First-principles data

Formula & Space group & System & Functional & Remark & Result \\
\hline
AgCrO$_3$F & C2/m & two-dimensional crystal, 2 layers thick & r2SCAN+D3(BJ) & - & calculated bandgap 1.53 eV \\
Cu$_2$Sb$_2$Se$_5$ & - & two-dimensional crystal & HISS & - & work function Φ 6.12 eV \\
Ti3CoS6 & R-3 & neutral Co-on-S antisite, 30-atom cell & DFT-HSE06 & doubtful: the cells may be in different spin or electronic states, so their differences needn't come from the stated change & average DOS within approximately ±0.4 eV of the Fermi level 0.227 states/eV per atom \\
Al$_2$B$_5$N$_5$As$_2$ & R3m & phosphorus dopant on a nitrogen site (site 4 of 5), with 5% phosphorus & DFT (LDA) & - & average DOS within approximately ±0.4 eV of the Fermi level 0.082 states/eV per atom \\
Hf$_5$NbRu$_6$ & Immm & (001) surface plane, slab thickness = 6.8 Å & BEEF-vdW & - & work function Φ 4.51 eV \\
W$_2$S$_3$Te & P2/m & two-dimensional crystal, 3 layers thick & DFT (LDA) & doubtful & conduction band minimum below the vacuum level 3.75 eV \\
ZrTi$_4$Ir & C2/m & - & SG4 & - & average DOS within approximately ±0.2 eV of the Fermi level 1.145 states/eV per atom \\
Rb$_2$CdZn$_2$S$_4$ & C2/m & (010) surface plane, slab thickness = 7.7 Å & DFT (LDA) & - & ionisation energy 4.97 eV \\